DFT results

| compound | symmetry | case | method | result |
|---|---|---|---|---|
| thiospinel CuTi2S4 | Fd-3m | +2% biaxial strain in the (001) plane, other dimensions held | MACE-MPA-0 (machine-learned potential) | energy relative to the unstrained structure 9.086 meV atom⁻¹; half-trace of the in-plane stress tensor (compression negative) 3.909 GPa |
| PtZnO2 | P4/nmm | (001) in-plane biaxial strain of -0.75% | rev-vdW-DF2 | energy relative to the unstrained structure 2.360 meV atom⁻¹; half-trace of the in-plane stress tensor (compression negative) -3.890 GPa |
| InGaAl2O6 | R3 | -3.6% biaxial strain in (10-10), no Poisson relaxation | DFT-PBEsol | energy relative to the unstrained structure 43.11 meV atom⁻¹; half-trace of the in-plane stress tensor (compression negative) -20.32 GPa |
| TiTaCo6 | P4/mmm | +2.4% [100] uniaxial strain | EAM (force field) | energy relative to the unstrained structure 2.329 meV atom⁻¹; axial stress under uniaxial loading (tensile positive) 2.522 GPa |